Simulation summary

slab of Si(100)-(2×1) with each dimer atom capped by one H and 6.8 caps per nm² subsequently exchanged for Cl, recoil ejection of SiCl from the surface, 1.18 nm² cell, 0 K, one simulation of a 9.526 eV kick along the outward normal to the whole SiCl unit, which is anchored by 3 Si-Si bonds and whose Si sits 1.94 Å below the top atom; r2SCAN molecular dynamics; restoring force on SiCl at 9.72 fs: 3.42 eV/Å; restoring force on SiCl at 20.19 fs: 4.70 eV/Å; restoring force on SiCl at 33.85 fs: 3.86 eV/Å; restoring force on SiCl at 50.62 fs: 1.80 eV/Å; restoring force on SiCl at 69.29 fs: 1.46 eV/Å; restoring force on SiCl at 91.66 fs: 1.03 eV/Å
OH-terminated amorphous HfO<sub>2</sub> (6.7 OH nm⁻²), reaction O-H* + MoCl5 → O-MoCl4* + HCl at a full inhibitor layer of ethanol (bound by EtOH + OH* → C2H5O* + H2O; 5.9 per nm²), less one molecule per cell,, 1.19 nm² periodic slab, gas held at 10 Pa; transition-state theory on optB88-vdW//r2SCAN+rVV10 (remark: not checked against measurements; from a constrained structure, not a true saddle; its electronic state is in doubt; one patch of a glass that a learned potential made; with estimated vibrations); Arrhenius activation energy for reaction from the adsorbed state (400 °C): 0.38 eV; common logarithm of the forward reaction rate coefficient (per second, from the adsorbed state) at 400 °C: 7.8
OH-terminated amorphous SiO<sub>2</sub> (4.1 OH nm⁻²), MoO2Cl2 adsorbed on a full inhibitor layer of pyridine (bound by pyridine → pyridine*; 2.1 per nm²), lateral cell area: 1.45 nm²; transition-state theory on rev-vdW-DF2//r2SCAN+rVV10 (remark: not checked against measurements; one patch of a glass that a learned potential made; the slab has a lower form; with estimated vibrations); Arrhenius activation energy for molecular desorption (400 °C): 0.82 eV; common logarithm of k<sub>des</sub> in s⁻¹ for the molecularly adsorbed species leaving intact at 250 °C: 9.4; common logarithm of k<sub>des</sub> in s⁻¹ for the molecularly adsorbed species leaving intact at 400 °C: 11.2; common logarithm of k<sub>des</sub> in s⁻¹ for the molecularly adsorbed species leaving intact at 550 °C: 12.3
SiCl(CH3)2* fragmentation step giving SiClCH3* + CH3* on an Ru(0001) slab; r2SCAN+rVV10//rev-vdW-DF2 (remark: not checked against measurements); ΔE of reaction with adsorbates at infinite separation: -0.58 eV